Calculated properties

Compound  Symmetry  System  Theory  Electronic density of states near the Fermi level (within about 0.2 eV) [states/eV per atom]  Average band velocity magnitude at EF [10⁵ m/s]  Total energy per atom referenced to zero strain [meV per atom]  Uniaxial stress (tension positive) [GPa]
ordered Zr0.5Ti0.5Ge  R-3m  +1.6% uniaxial strain along [0001]  GGA-PBE  0.290  3.760  0.674  0.650